[PBEsol] Na3VTe4 in R3m, at 6 GPa: unit-cell edge length a = 10.33 Å, length of lattice vector c = 6.321 Å, theoretical density = 5.378 g cm⁻³, mean distance to the closest neighbouring atom = 2.685 Å, shortest V–X distance (X in the first shell) = 2.492 Å, longest V bond length in the first coordination shell = 2.493 Å
[HSE12s] Ga₃N₂As in R32, no. 155: theoretical lowest direct bandgap = 2.711 eV, hole effective mass m_h* harmonically averaged over directions = 1.554 m₀